First-principles data

| Compound | Symmetry | System | Method | Remark | Result |
|---|---|---|---|---|---|
| Ag1 Al3 Ni2 | #156 | - | HSE | - | density of states within about 0.2 eV of the Fermi energy 0.265 states/eV per atom |
| Ag1 Ni6 Rh1 | #123 | - | optPBE-vdW | - | density of states within about 0.2 eV of the Fermi energy 1.415 states/eV per atom; spin polarization near E_F -53.02 %; maximum site-projected spin moment 0.760 μB |
| FeCo2PtN | P4/mmm | +2% biaxial strain in the (001) plane | r2SCAN-L | - | density of states within about 0.2 eV of the Fermi energy 0.669 states/eV per atom; spin polarization near E_F -65.69 %; maximum site-projected spin moment 2.713 μB |
| GeSiC3 | Imm2 | at 7.5 GPa | GGA-PBEsol | - | density of states within about 0.2 eV of the Fermi energy 0.076 states/eV per atom |
| Mo1 Se3 | #63 | - | HSE | - | density of states within about 0.2 eV of the Fermi energy 0.337 states/eV per atom |
| Ge2 Pb2 Si1 | #8 | ε_[100] = -2%, uniaxial | r²SCAN | doubtful: the average over energy may be far from the value at the Fermi level itself, and can even change the other way | density of states within about 0.2 eV of the Fermi energy 0.141 states/eV per atom |
| Ru1 Si2 V5 | #115 | - | GGA-PBEsol | - | density of states within about 0.2 eV of the Fermi energy 0.517 states/eV per atom; modulus of rigidity (Hill average) 137.8 GPa; Hill Young's modulus E_H 345.0 GPa; C11 415.8 GPa; C12 141.5 GPa; C13 124.7 GPa |
| Fe3 Ni1 | #71 | pressure: 8 GPa | SOGGA | - | density of states within about 0.2 eV of the Fermi energy 1.182 states/eV per atom; mean Fermi speed 2.457 10⁵ m/s; spin polarization near E_F -31.20 %; maximum site-projected spin moment 2.463 μB |
| Cu3AuSn6 | R-3m | -3% uniaxial strain along [0001] | GGA-PBEsol | - | density of states within about 0.2 eV of the Fermi energy 0.397 states/eV per atom; strain-induced change in total energy 4.673 meV/atom; axial stress under uniaxial loading (tensile positive) -2.341 GPa |
| Co7Pd | P-6m2 | +1% biaxial strain in the (10-10) plane, other dimensions held | TM | - | density of states within about 0.2 eV of the Fermi energy 0.857 states/eV per atom; spin polarization near E_F -65.76 %; maximum site-projected spin moment 1.744 μB |
| Al2 Hf5 N3 | #166 | +1% strain along the [112̄0] axis, no transverse cell relaxation | GGA-PBEsol | - | density of states within about 0.2 eV of the Fermi energy 0.346 states/eV per atom; strain-induced change in total energy 1.557 meV/atom; axial stress under uniaxial loading (tensile positive) 3.404 GPa |
| NiAu3In | I4mm | +2% biaxial strain in the (100) plane | AM05 | - | density of states within about 0.2 eV of the Fermi energy 0.566 states/eV per atom |
| Al2 Co1 Cu2 Ru1 | #42 | - | vdW-DF | - | density of states within about 0.2 eV of the Fermi energy 0.771 states/eV per atom; spin polarization near E_F -16.37 %; maximum site-projected spin moment 1.423 μB |
| Co2 Fe5 | #12 | ε_[010] = +3%, uniaxial | GGA-PBEsol | - | density of states within about 0.2 eV of the Fermi energy 0.685 states/eV per atom; spin polarization near E_F -19.68 %; maximum site-projected spin moment 2.550 μB; strain-induced change in total energy 5.565 meV/atom; axial stress under uniaxial loading (tensile positive) 5.273 GPa |
| Ir3 Te4 | #166 | biaxially strained by +1.6% in the (112̄0) plane | r²SCAN | - | density of states within about 0.2 eV of the Fermi energy 0.875 states/eV per atom; strain-induced change in total energy 2.215 meV/atom; mean in-plane normal stress in the tension-positive convention 0.986 GPa |
| Ag1 Au2 Cu2 Sn2 | #12 | cell parameters taken from Au₂AgCu₂Ga₂ | HSE | - | density of states within about 0.2 eV of the Fermi energy 0.229 states/eV per atom |
| ZrSeTe | C2/m | +1.6% uniaxial strain along [010] | LDA | - | density of states within about 0.2 eV of the Fermi energy 0.139 states/eV per atom |
| Al2 Ir2 Mn1 Pd1 Ti2 | #115 | biaxially strained by +0.8% in the (001) plane | optB88-vdW | - | density of states within about 0.2 eV of the Fermi energy 0.346 states/eV per atom |
| As2 Cr1 Ru1 | #26 | cell parameters taken from RuCrP₂ | v2-sregTM | - | density of states within about 0.2 eV of the Fermi energy 0.809 states/eV per atom |
| Mn1 Ni5 Pt4 | #83 | - | LDA | - | density of states within about 0.2 eV of the Fermi energy 1.693 states/eV per atom; spin polarization near E_F -4.92 %; maximum site-projected spin moment 3.002 μB |
| Cu5 Ge1 | #155 | - | GGA-PBEsol | - | density of states within about 0.2 eV of the Fermi energy 0.279 states/eV per atom |
| Fe1 Ge3 Ir4 La2 | #115 | - | mBEEF | not the ground state | density of states within about 0.2 eV of the Fermi energy 0.591 states/eV per atom; spin polarization near E_F -24.36 %; maximum site-projected spin moment 2.832 μB |
| Sc2Mn4SiGeC2 | Amm2 | +2.25% shear strain between [100] and [001] | LDA | - | density of states within about 0.2 eV of the Fermi energy 0.555 states/eV per atom; spin polarization near E_F 0.92 %; maximum site-projected spin moment 1.678 μB |
| Te4 V3 | #12 | - | GGA-PBEsol | - | density of states within about 0.2 eV of the Fermi energy 0.755 states/eV per atom; spin polarization near E_F 10.50 %; maximum site-projected spin moment 1.680 μB |